Computed values

At the r2SCAN level, the (100) RuGa₃ surface (space group #136) (top layer RuGa₂, then RuGa₂, from the bulk band edges) shows an electron affinity of 4.00 eV.

According to HSE06, an O-site vacancy in Ba₃ZnNb₂O₉ (space group #164) (Wyckoff site 6i, x = 0.17, y = 0.83, z = 0.68) (remark: further charges may be stable) has a transition level above valence band (+2/+1) of 3.67 eV, a transition level below conduction band (+2/+1) of 0.68 eV, a transition level above valence band (+1/0) of 3.78 eV and a transition level below conduction band (+1/0) of 0.57 eV.

At the r2SCAN level, the (101̄) Na₂Ba₂B₁₀O₁₇(OH)₂ surface (space group #5) (top layer OH (out of BOH), then O, BaBO₂, B, B (out of BOH) and BO₂) shows a surface energy of 0.83 J/m2.

According to HSE06, the random-alloy phase of GeₓTi₁₋ₓO₂ (x = 0.119) (space group #136) has a computed band gap with spin-orbit coupling of 3.43 eV.

At the HSE06 level, V_O-mediated S_O diffusion in Y₂O₃ (space group #206) (bixbyite, q=+2) shows a migration barrier (in all three dimensions) of 2.77 eV.

According to r²SCAN with HSE06 band edges, a F substitutional on O in Ge₃O₄ (space group #135) (Wyckoff site 8g, x = 0.33, y = 0.83, z = 0.25) has a zero phonon line (hole capture at charge -1) of 1.63 eV, a relaxation energy (hole capture at charge -1) of 1.22 eV, a mean phonon energy (hole capture at charge -1) of 40 meV and a classical barrier to nonradiative capture (hole capture at charge -1) of 0.03 eV.

According to r2SCAN, the random-alloy phase of CuAlₓSc₁₋ₓO₂ (x = 0.633) (space group #166) has a volume of 10.9 Å³/atom.

At the r2SCAN level, an excess electron self-trapped as a small polaron in Mg₂Te₂O₇ (space group #8) shows a trapping energy of 1.12 eV, a level below conduction band of 2.73 eV and a distortion energy of 1.61 eV.

At the PBE0 level, the Y-Si pair (Y_Ge–Si_Ge) in α-quartz GeO₂ (space group #152) (remark: Si_Ge–Y_Ge can rearrange into a lower defect; Y_Ge can rearrange into a lower defect) shows a binding energy (positive if they attract) (Si_Ge(0) + Y_Ge(0) → Si_Ge–Y_Ge(0)) of 0.11 eV and a binding energy (positive if they attract) (Si_Ge(0) + Y_Ge(-1) → Si_Ge–Y_Ge(-1)) of 0.06 eV.

According to r²SCAN with HSE06 band edges, an O-site vacancy in M'-type LuTaO₄ (4g (0.27, 0.43, -0.0), in the defect's most favourable growth limit) (remark: further charges may be stable) has a formation energy with Fermi level at valence band top (charge +2) of -5.92 eV, a formation energy with Fermi level at valence band top (charge +1) of -2.08 eV, a formation energy with Fermi level at valence band top (charge 0) of 1.67 eV, a formation energy with Fermi level at valence band top (charge -1) of 6.59 eV and a formation energy with Fermi level at valence band top (charge -2) of 11.84 eV.

According to r2SCAN, the (101) CoSF surface (space group #10) (top layer F, then S) has an empty surface states below conduction bottom of 0.55 eV and a tensile surface stress averaged over directions of 1.0 N/m.

At the HSE06 level, a N substitutional on O in Ca₄NiO₆ (space group #167) shows a transition level above valence band (+1/0) of 1.02 eV, a transition level below conduction band (+1/0) of 2.02 eV, a transition level above valence band (0/-1) of 2.42 eV and a transition level below conduction band (0/-1) of 0.62 eV.

At the r²SCAN+rVV10 level, the (100) InPSe₂S₂ surface (space group #5) (top layer S, then Se) shows a surface energy of 0.46 J/m2.

According to r2SCAN, the (110) half-Heusler HfRhSb surface (space group #216) (top layer HfRhSb, then HfRhSb) has a surface energy of 1.74 J/m2.

At the HSE06 level, Sr(HSeO₃)₂ (space group #2) shows a computed layer band gap of 5.57 eV.

According to HSE06, a Li substitutional on Zn in Zn₅Te₄S (space group #44) (2a site at (0, 0, 0)) has a transition level above valence band (0/-1) of 0.05 eV and a transition level below conduction band (0/-1) of 1.92 eV.

At the r²SCAN+U level, In₃VO₆ (space group #148) shows an energy above hull of 31 meV/atom and a density of 6.58 g/cm³.

At the r2SCAN level, the (111) Rh₂CuGe surface (space group #225) (top layer a half layer of Cu, then Rh) shows a tensile surface stress averaged over directions of 2.6 N/m.

According to HSE06, the O-P pair (Oᵢ–P_Ge) in zinc blende SiGe (ordered alloy) has a metastable transition level above valence band (+1/0) of 1.08 eV, a metastable transition level below conduction band (+1/0) of 0.02 eV, a metastable transition level above valence band (0/-1) of 0.79 eV and a metastable transition level below conduction band (0/-1) of 0.30 eV.

At the r2SCAN level, the (010) surface of LaPdSn2 (space group Cmcm) (ending in Sn over La) shows a work function of 4.58 eV.

According to r2SCAN, the (10-2) surface of Zn2(BO3)(OH) (space group P21) (ending in ZnO over Zn) has a surface energy of 0.58 J/m2.

At the r2SCAN level, the (111) Na₁₁Li₅Ba₁₄N₆ surface (space group #216) (top layer 3 Na, then 3 Li and, on the other side, top layer Na, then 3 Na) shows a mean surface energy of 0.21 J/m² and a mean tensile surface stress averaged over directions of 0.3 N/m.

According to HSE06, La on Hf's site next to Si on Hf's site in HfZrO4 (space group Pc) (an ordered alloy) has a binding energy (positive if they attract) (between neutral defects) of 0.99 eV.

According to r2SCAN, the (01-12) surface of Fe3AlC (space group R-3m) (ending in half a plane of Fe over FeAlC) has a work function of 4.36 eV.

According to r²SCAN+rVV10, an excess electron self-trapped as a small polaron in HfP₂S₆ (space group #43) has a trapping energy of 0.19 eV, a level below conduction band of 1.26 eV and a distortion energy of 1.07 eV.

According to HSE06, Nb₃SI₃Cl₄ (space group #156) has a computed layer band gap of 1.69 eV.

According to r2SCAN, an excess electron self-trapped as a small polaron in Aurivillius-phase SrBi₂Ta₂O₉ (space group #36) (remark: no self-trapped carrier was found) has a trapping energy of 0.00 eV.

At the r2SCAN level, the (10-1) surface of Hf6C5O (space group C2/m) (ending in Hf6C5O over Hf6C5O) shows an outer atoms move out from slab middle (C) of -0.01 Å and an outer atoms move out from slab middle (O) of -0.04 Å.

According to DD-RSH-CAM, a Li substitutional on Zn in 6H-ZnS (2a site at (0, 0, 0)) (remark: further charges may be stable) has an emission width at 300 K (electron capture at charge 0) of 0.27 eV.

At the r2SCAN level, the (001) ErFe₂Si₂ surface (space group #139) (top layer a half layer of Er, then Si) shows a tensile surface stress averaged over directions of 1.8 N/m.

According to r2SCAN, the (0001) SmAuSn surface (space group #186) (top layer a half layer of Sm, then Au) has a work function of 2.13 eV.

According to r²SCAN+rVV10, the (010) surface of beta-SeO2 (space group Pmc21) (ending in O over SeO) has a surface energy of 0.44 J/m2.